crystal; case; theory; remark; q_Bader of that O [e]
O_i in a-In-Ga-O (In:Ga = 1:2); charge -1, with O bonded to Ga at 2.02 Å, In at 2.09 Å, In at 2.11 Å; r²SCAN; a learned potential made the glass; -1.00